First-principles data

| crystal | space group | case | theory | remark | electron effective mass [m_e] |
|---|---|---|---|---|---|
| SrThRbCsS4 | P2/m, monoclinic | - | r²SCAN | - | 0.69 |
| TiZr2Zn3N6 | P31m, trigonal | - | GGA-PBEsol | doubtful | 2.25 |
| BeCsCl3 | Cmc2_1, orthorhombic | - | PBEsol+D3(BJ) | - | 0.43 |
| AlRbBr5Cl | P1, triclinic | - | r²SCAN | doubtful | 1.69 |
| Li2SiN2 | I4/mmm, tetragonal | in the unit cell of Li2CN2 | GGA-PBEsol | - | 0.29 |
| zinc diphosphide | Pna2_1, orthorhombic | - | HSEsol+SOC | - | 0.45 |
| YLi2SbTe4 | P2/m, monoclinic | - | r2SCAN+D3(BJ)-ATM | doubtful | 0.27 |
| TiSiC2 | R3m | - | r2SCAN+D3(BJ) | - | 0.82 |
| Cs4OBrI | I4mm | - | SCAN+rVV10 | - | 0.39 |
| Pb4MgS5 | R-3m | - | LDA | doubtful: the gap is so narrow that the bands may be inverted | 0.25 |
| BiLaLi2Se4 | P2/m, monoclinic | - | GGA-PBEsol | - | 0.34 |
| ordered AlP0.25As0.25Sb0.5 | Pmm2, orthorhombic | - | HISS | doubtful | 0.31 |
| MgCdVO4 | Cm | - | r²SCAN | doubtful | 1.58 |
| BeCd2Zn3Te6 | P3m1 | - | LDA | - | 0.07 |
| Na2ZnGeCl6 | R3 | - | GGA-PBEsol | - | 0.81 |
| CsSrBiBr6 | P312 | - | GGA-PBEsol | - | 1.02 |
| FrAgCu2TeSe | C2/m | 2 + 2 superlattice | TASK | - | 0.56 |
| BiSbF6 | Amm2, orthorhombic | - | r²SCAN | - | 0.99 |
| ordered Mg0.2Cd0.2Zn0.6O | R3m, rhombohedral | - | GGA-PBEsol | - | 0.14 |
| ordered Rb0.6Na0.4I | Immm, orthorhombic | - | HISS | - | 0.31 |
| TiBi2ZnO6 | R3, rhombohedral | - | r²SCAN | - | 1.52 |
| ordered Hf0.5Zr0.5GeO4 | Cmmm, orthorhombic | - | r2SCAN+SOC | - | 0.39 |
| ordered Mg0.5Zn0.5Se | R-3m, rhombohedral | - | LDA | doubtful: the gap is so narrow that the bands may be inverted | 0.21 |
| Au2CdGeS2Se2 | C2, monoclinic | - | GGA-PBEsol | - | 0.41 |